[r2SCAN meta-GGA] Zn2SnO4 (P4122) with Ti on 6.25% of the Sn sites (7.7×10²⁰ cm⁻³), periodic array of neutral dopants, at the undoped r2SCAN lattice, no spin-orbit coupling (remark: not checked against measurements): mean energy of the Ti d level in the conduction band (above the valence band edge) = 3.49 eV, bottom of the Ti d level in the conduction band (above the valence band edge) = 3.27 eV, top of the Ti d level in the conduction band (above the valence band edge) = 3.82 eV, filling of the Ti d level in the conduction band = 0.0 %, share on Ti of the Ti d level in the conduction band = 71 %